## MoO2Br2 adsorbed on Mo(321) precovered with 10.8 H per nm², 1.11 nm² cell
rev-vdW-DF2 results
remark: it may split as it lands; a ligand has nearly left the adsorbed molecule
minimum Mo-Mo bond length between adsorbate and surface: 2.48 Å
nearest surface Mo distance from adsorbate Br: 2.59 Å
nearest surface Mo distance from adsorbate O: 1.97 Å
maximum Mo-Br bond length within the adsorbate: 3.13 Å
maximum Mo-O bond length within the adsorbate: 2.04 Å